DFT results

Q: What does HSE06 on r2SCAN geometries give for an O atom (bonded to 3 Ga; 2.52 Å from the defect) at an O vacancy (charge 0; the missing O was bonded to 1 Ga and 2 Zn; nearest metals Ga at 1.5 Å, Zn at 1.5 Å, Zn at 2.2 Å, Ga at 3.2 Å and Ga at 3.6 Å) in amorphous-phase InGaZnO<sub>4</sub> (remark: such values missed their lab check; a learned potential made the glass)?
A: The C_Q (e²qQ/h) of ¹⁷O is 4.10 MHz.